DFT results

* reaction Ta(N(CH3)2)3(NH2)* → Ta(N(CH3)2)3(NH)* + H* on N-terminated ε-TaN(10-11): optB88-vdW//rev-vdW-DF2 (remark: this method puts whole depositions too far uphill) reaction energy E_rxn, non-interacting separate adsorbates -1.28 eV
* SiH3Br* → SiH3* + Br* on Mo(110): r²SCAN+rVV10//rev-vdW-DF2 (remark: not checked against measurements) reaction energy E_rxn, non-interacting separate adsorbates -1.26 eV
* reaction Sc(C2H5)Cp2* + H* → ScCp2* + C2H6* on Al/Sc-terminated Al3Sc(111): RPBE//rev-vdW-DF2 (remark: this method puts whole depositions too far uphill) reaction energy E_rxn, non-interacting separate adsorbates -0.90 eV
* bare Ru(0001) surface, reaction Ru(tmm)(CO)3 → Ru(tmm)(CO)2* + CO* (Ru(tmm)(CO)3 = tricarbonyl(trimethylenemethane)ruthenium) at a full inhibitor layer of C6H6 (bound by C6H6 → C6H6*; 2.5 per nm²), A = 1.57 nm² per cell: rev-vdW-DF2//r²SCAN+rVV10 (remark: not checked against measurements; includes a rearrangement of the surface; the inhibitors move aside, over an unknown barrier) E(adsorbed products) − E(separated reactants) -2.24 eV
* reaction Pt(cyclo[CCHCHCHCH])(CH3)3* → Pt(CH3)3* + cyclo[CCHCHCHCH]* on Si-terminated PtSi(011) (axes b < a < c): optB88-vdW//rev-vdW-DF2 (remark: this method puts whole depositions too far uphill) reaction energy E_rxn, non-interacting separate adsorbates -0.41 eV
* CF3C(O)CC(CF3)O* → CF2C(O)CC(CF3)O* + F* on Cu(111): rev-vdW-DF2 (remark: not checked against measurements) reaction energy E_rxn, non-interacting separate adsorbates 0.59 eV
* SiI2N(C(CH3)(NCH3))(CH3)_ad → SiIN(C(CH3)(NCH3))(CH3)_ad + I_ad at the silicon-terminated (011) surface of MnP-structured RhSi (b < a < c): rev-vdW-DF2 (remark: not checked against measurements) reaction energy E_rxn, non-interacting separate adsorbates -0.64 eV
* SiHCl* → SiH* + Cl* on Rh(211): optB88-vdW//rev-vdW-DF2 (remark: not checked against measurements) reaction energy E_rxn, non-interacting separate adsorbates -1.31 eV
* otherwise clean Si(001)-(2×1) with all first-layer atoms being Ge, reaction SiHCl2* → SiHCl* + Cl* (decomposition of an adsorbed fragment; the group's Cl moves to a surface Ge atom that is three or more bonds from its site, and its Si atom bonds to a surface Ge atom that is two bonds from its site) at the two atoms of one dimer (Ge-SiHCl2 and Ge-H), A = 2.36 nm² per surface cell: r²SCAN+rVV10 (remark: not checked against measurements) ΔE_rxn, product at the best site found -0.13 eV
* elementary step SiCl2I2* + * → SiCl2I* + I* on CoSi2(111) with Si termination: optB88-vdW//rev-vdW-DF2 (remark: not checked against measurements) reaction energy E_rxn, non-interacting separate adsorbates -1.25 eV
* the reaction CH3C(O)CC(CH)O* + O* → CH2C(O)CC(CH)O* + OH* on Ir(211): r²SCAN+rVV10//rev-vdW-DF2 (remark: not checked against measurements) reaction energy E_rxn, non-interacting separate adsorbates -0.17 eV
* a-SiCN:H (21 at.% H, Si46N32C26H28), reaction Si-C + HF → Si-F + H-C of one molecule with one Si-C bond, averaged over 3 representative bonds: PBE0-D3(BJ) on r²SCAN+rVV10 geometries (remark: the same calculation in r2SCAN+rVV10 missed its lab check on reaction energies; the glass is a bond-switching model; this glass's gap and easiest reactions may be those of defects; many such bonds gave no path) reaction energy relative to the gas-phase molecule and the pristine glass (negative = exothermic) 0.16 eV
* amorphous Si3N4 surface with 4.3 NH2 nm⁻² and 4.3 NH nm⁻², reaction Mo(CO)6 → Mo(CO)5* + CO at a full inhibitor layer of butanoic acid (bound by nPrCOOH + NH2* → C4H7O2* + NH3; 4.3 per nm²), less one molecule per cell,, A = 1.16 nm² per cell: r²SCAN+rVV10 (remark: not checked against measurements; its edge-sharing tetrahedra may be unusually reactive; one patch of a glass that a learned potential made; the separated products may be too high; the slab has a lower form) reaction energy from the separated reactants to the separated products 0.86 eV
* clean InP(110) surface, reaction Si (adatom) + In (top layer) → Si (top layer) + In (adatom) (an adatom's exchange into the top layer), A = 1.47 nm² per surface cell: rev-vdW-DF2//r²SCAN+rVV10 (remark: not checked against measurements) Δ_rE -1.41 eV
* surface reaction H2O* + Br* ⟶ HBr* + OH* on the W(110) slab: rev-vdW-DF2 (remark: not checked against measurements) reaction energy E_rxn, non-interacting separate adsorbates 1.18 eV
* clean monoclinic ZrO2(-111) surface, ligand transfer O* + CCl4 → O-CCl3* + Cl*, which hands Cl to a top Zr atom (originally bonded to 6 O), surface area of 1.33 nm² per cell: r²SCAN+rVV10 (remark: not checked against measurements; the ligand ends on another atom) energy of the product relative to the separated reactants -3.32 eV
* reaction Al(CH3CH(CH2)CH3)(Cp)* → Al(CH3CH(CH2)CH3)* + (Cp)* on Al-terminated Al3Ti(110): RPBE//rev-vdW-DF2 (remark: this method puts whole depositions too far uphill) reaction energy E_rxn, non-interacting separate adsorbates -0.27 eV
* the reaction Zr(N(CH3)2)2* → Zr(N(CH3)2)* + N(CH3)2* on Si-terminated ZrSi2(021) (axes c < a < b): r²SCAN+rVV10//rev-vdW-DF2 (remark: this method puts whole depositions too far uphill) reaction energy E_rxn, non-interacting separate adsorbates -0.46 eV
* the reaction AlHI* → AlH* + I* on Al/Rh-terminated RhAl(110): RPBE//rev-vdW-DF2 (remark: this method puts whole depositions too far uphill; a bond is so stretched that an adsorbate may be little more than its pieces) reaction energy E_rxn, non-interacting separate adsorbates 0.18 eV
* hydroxylated α-Al2O3(0001) with 15.3 bridging OH/nm², reaction O-H* + Mo(NtBu)2(NMe2)2 → O-Mo(NtBu)2(NMe2)* + HNMe2 (first ligand exchange), A = 1.37 nm² per surface cell: ωB97M-V//r²SCAN+rVV10 (remark: not checked against measurements; other bonds change too) reaction energy from separated reactants to separated products -1.57 eV, ΔE_rxn from the separated reactants to the adsorbed products, prior to desorption -0.69 eV
* bare (110) facet of RuAl, etch step Cl2(g) → 2 Cl (each on 1 Al and 2 Ru) (Cl2 breaking its Cl-Cl bond), surface area of 1.00 nm² per cell: RPBE//r²SCAN+rVV10 (remark: not checked against measurements; its electronic state is in doubt; r2SCAN+rVV10's magnetism here may be an artefact) energy of the product relative to the separated reactants -3.50 eV
* amorphous SiO2 with 4.1 OH per nm², reaction O-H* + Ru(cymene)(chd) → O-Ru(chd)(cymene·H)* (Ru(cymene)(chd) = (1,3-cyclohexadiene)(p-cymene)ruthenium) at a full inhibitor layer of acetic acid (bound by AcOH + OH* → C2H3O2* + H2O; 3.4 per nm²), 1.45 nm² cell: HSE06-D3(BJ)//r²SCAN+rVV10 (remark: not checked against measurements; one patch of a glass that a learned potential made; the slab has a lower form) E(adsorbed products) − E(separated reactants) 1.42 eV
* a-SiOCN (11 at.% H, Si40O40N18C10H14 supercell), reaction Si-C + H2O → Si-OH + H-C of one molecule with one Si-C bond, at one 1.98 Å bond picked for a low transition state and for a low product, with the attacked Si bonded to 2 O, 1 N and 1 C, and the leaving C to 2 H and 2 Si at angles of 97°, 109° and 140° to the bond: PBE0-D3(BJ) on r²SCAN+rVV10 geometries (remark: the same calculation in r2SCAN+rVV10 missed its lab check on reaction energies; the glass is a bond-switching model) reaction energy relative to the gas-phase molecule and the pristine glass (negative = exothermic) -3.16 eV
* surface reaction SiH2N(C(CH3)(NCH(CH3)2))(CH(CH3)2)(ads) → iPr-amd(ads) + SiH2(ads) on the Ni/Si termination of NiSi(111), iPr-amd: N,N'-diisopropylacetamidinate: optB88-vdW//rev-vdW-DF2 (remark: not checked against measurements) reaction energy E_rxn, non-interacting separate adsorbates -0.41 eV